ωB97M-V//ωB97X-D3(BJ) gives the gas-phase dissociation InMe(hfac)⁻ → In(hfac) + CH3⁻ (hfac: hexafluoroacetylacetonato) (remark: not checked against measurements) a dissociation energy at 0 K of 2.98 eV.
ωB97M-V//ωB97X-D3(BJ) predicts that the gas-phase dissociation InMe2(SH)⁻ → InMe2 + SH⁻ (remark: not checked against measurements) has a dissociation energy at 0 K of 1.76 eV.
ωB97M-V//ωB97X-D3(BJ) predicts that the gas-phase dissociation FeI(CO)⁺ → Fe(CO)⁺ + I (remark: not checked against measurements; unsure, as CCSD(T) disagrees) has a dissociation energy at 0 K of 2.02 eV.
ωB97M-V//ωB97X-D3(BJ) predicts that the gas-phase dissociation RuCpMe(CO)⁻ → RuCpMe⁻ + CO (remark: not checked against measurements; far from the other functionals; a ground state's spin is unsure) has a dissociation energy at 0 K of 2.68 eV.
ωB97M-V//ωB97X-D3(BJ) gives the gas-phase dissociation Si(tBu)Cl3⁺ → Si(tBu)Cl2 + Cl⁺ (remark: not checked against measurements) a dissociation energy at 0 K of 8.42 eV.
ωB97M-V//ωB97X-D3(BJ) predicts that the dissociation of gas-phase SiH2BrI⁺ into SiH2Br⁺ and I (remark: not checked against measurements) has a dissociation energy at 0 K of 1.13 eV.
ωB97M-V//ωB97X-D3(BJ) gives loss of GeH3 from gas-phase B(GeH3)Cl2⁺ to form BCl2⁺ (remark: not checked against measurements) a dissociation energy at 0 K of 1.17 eV.
ωB97M-V//ωB97X-D3(BJ) gives the gas-phase dissociation SnOF2⁻ → SnOF + F⁻ (remark: not checked against measurements) a dissociation energy at 0 K of 3.36 eV.
ωB97M-V//ωB97X-D3(BJ) gives loss of Cl⁺ from gas-phase SbFCl⁺ leaving neutral SbF (remark: not checked against measurements) a dissociation energy at 0 K of 7.86 eV.
ωB97M-V//ωB97X-D3(BJ) predicts that the dissociation of SeO2F2⁻ into SeO2F⁻ and F in the gas phase (remark: not checked against measurements) has a dissociation energy at 0 K of 1.85 eV.
ωB97M-V//ωB97X-D3(BJ) predicts that the gas-phase dissociation ZrCl3(NHtBu)⁺ → ZrCl3⁺ + NHtBu (remark: not checked against measurements) has a dissociation energy at 0 K of 3.27 eV.
ωB97M-V//ωB97X-D3(BJ) gives the gas-phase dissociation Zn(NHMe)⁺ → Zn + NHMe⁺ (rearranged) (remark: not checked against measurements; a ground state's spin is unsure; the ion is at best metastable) a dissociation energy at 0 K of -1.17 eV.
ωB97M-V//ωB97X-D3(BJ) gives the gas-phase dissociation TaCl4(OSiH3)⁻ → TaCl4⁻ + SiH3O (remark: not checked against measurements; a ground state's spin is unsure) a dissociation energy at 0 K of 5.14 eV.
ωB97M-V//ωB97X-D3(BJ) gives the gas-phase dissociation Sn(tBu)(NMe2)⁻ → Sn(tBu)⁻ + NMe2 (remark: not checked against measurements) a dissociation energy at 0 K of 2.26 eV.
ωB97M-V//ωB97X-D3(BJ) predicts that the gas-phase dissociation ZnClBr⁻ → ZnBr⁻ + Cl (remark: not checked against measurements) has a dissociation energy at 0 K of 3.29 eV.
ωB97M-V//ωB97X-D3(BJ) gives the gas-phase dissociation PH2(tBu)⁺ → PH(tBu)⁺ (rearranged) + H (remark: not checked against measurements) a dissociation energy at 0 K of 1.57 eV.
ωB97M-V//ωB97X-D3(BJ) predicts that the gas-phase dissociation MoOCl(OtBu)⁻ → MoOCl + OtBu⁻ (remark: not checked against measurements) has a dissociation energy at 0 K of 4.07 eV.
ωB97M-V//ωB97X-D3(BJ) gives NCO neutral loss (WCl5(NCO)⁻ → WCl5⁻, gas phase) (remark: not checked against measurements; far from the other functionals) a dissociation energy at 0 K of 3.15 eV.
ωB97M-V//ωB97X-D3(BJ) predicts that the gas-phase dissociation HfCl4(NCMe)⁺ → HfCl3(NCMe)⁺ + Cl (NCMe: acetonitrile) (remark: not checked against measurements) has a dissociation energy at 0 K of 0.92 eV.
ωB97M-V//ωB97X-D3(BJ) predicts that the gas-phase dissociation RhMeCl⁺ → RhCl + CH3⁺ (remark: not checked against measurements) has a dissociation energy at 0 K of 3.01 eV.
ωB97M-V//ωB97X-D3(BJ) predicts that anion dissociation (ScBr3⁻ → ScBr2 + Br⁻, gas phase) (remark: not checked against measurements; unsure, as CCSD(T) disagrees) has a dissociation energy at 0 K of 3.16 eV.
ωB97M-V//ωB97X-D3(BJ) predicts that the fragmentation of gaseous CuCl⁺ to Cu⁺ and neutral Cl (remark: not checked against measurements) has a dissociation energy at 0 K of 1.45 eV.
ωB97M-V//ωB97X-D3(BJ) predicts that the gas-phase dissociation HfCpMe⁺ → HfCp + CH3⁺ (remark: not checked against measurements) has a dissociation energy at 0 K of 6.78 eV.
ωB97M-V//ωB97X-D3(BJ) gives AsH2(CF3)⁻(g) → AsH2(g) + CF3⁻(g) (remark: not checked against measurements; the ion is at best metastable) a dissociation energy at 0 K of 0.64 eV.
ωB97M-V//ωB97X-D3(BJ) predicts that the gas-phase dissociation SOBr⁺ → SBr⁺ + O (remark: not checked against measurements) has a dissociation energy at 0 K of 4.64 eV.
ωB97M-V//ωB97X-D3(BJ) gives the dissociation of gas-phase SnF3⁺ into SnF2⁺ and F (remark: not checked against measurements) a dissociation energy at 0 K of 3.48 eV.
ωB97M-V//ωB97X-D3(BJ) predicts that the gas-phase dissociation Ge(tBu)Cl3⁺ → GeCl3⁺ + tBu (remark: not checked against measurements) has a dissociation energy at 0 K of 2.17 eV.
ωB97M-V//ωB97X-D3(BJ) gives the gas-phase dissociation ZnMe2(NCMe)⁺ → ZnMe2 + MeCN⁺ (NCMe: acetonitrile) (remark: not checked against measurements) a dissociation energy at 0 K of 4.46 eV.
ωB97M-V//ωB97X-D3(BJ) predicts that the gas-phase dissociation Cu(acac)(SMe2)⁺ → Cu(acac)⁺ + Me2S (acac: acetylacetonato) (remark: not checked against measurements; the double hybrid and the other functionals disagree) has a dissociation energy at 0 K of 2.27 eV.
ωB97M-V//ωB97X-D3(BJ) predicts that the gas-phase dissociation BEtCl⁻ → BEt + Cl⁻ (remark: not checked against measurements) has a dissociation energy at 0 K of 1.22 eV.
ωB97M-V//ωB97X-D3(BJ) gives the gas-phase dissociation Ni(dmamp)⁺ → Ni + dmamp⁺ (rearranged) (dmamp: 1-dimethylamino-2-methyl-2-propoxo) (remark: not checked against measurements; the double hybrid and the other functionals disagree) a dissociation energy at 0 K of 2.02 eV.
ωB97M-V//ωB97X-D3(BJ) predicts that the gas-phase dissociation ZnMe(OiPr)⁺ → ZnMe + OiPr⁺ (rearranged) (remark: not checked against measurements; unsure, as CCSD(T) disagrees) has a dissociation energy at 0 K of 0.56 eV.